First-principles data

Compound & Method & Remark & Physisorption energy (negative if bound) [eV] \\
\hline
one Kr atom on free-standing graphene with a 16-atom hole (four rings, fused as in pyrene) whose 10 rim atoms are replaced by O & HSE06-D3(BJ) on r2SCAN+rVV10 geometries & r2SCAN+rVV10 missed its lab check on the few such cases measured & -0.122 \\
one He atom on free-standing graphene with a trivacancy & rev-vdW-DF2 on r2SCAN+rVV10 geometries & r2SCAN+rVV10 missed its lab check on the few such cases measured & -0.021 \\